Calculated properties

Q: What does revPBE give for Bi incorporated on the Zr sublattice (Bi_Zr) in HfZrCN (R3m) (x_Bi = 14.3%)?
A: The D(E) averaged from about 0.4 eV below to about 0.4 eV above E_F is 0.234 states/eV per atom.

Q: What does PBE+D3(BJ) give for BiSbSeSTe (P2/m)?
A: The direction-averaged hole mass m_h (harmonic mean) is 0.262 m_e and the formation energy referenced to the P2/m phases of BiSbSe₂Te and BiSbS₂Te is -0.533 meV per atom.